PET-MAD-S 1.6 (machine-learned potential) run on Ca2SrHf2O7 (space group I4/mmm) finished: mean atomic volume = 14 Å³/atom
DFT-HSE06 run on KHS (space group Cmcm) finished: computed smallest direct gap = 4.279 eV
DFT-PBEsol run on ZnSnSSe (space group Cm) finished: compression modulus = 13 GPa
optB88-vdW run on AgIn3Sb2Te2 (space group P-4m2), (001) plane strained biaxially by +1% finished: mean atomic volume = 37 Å³/atom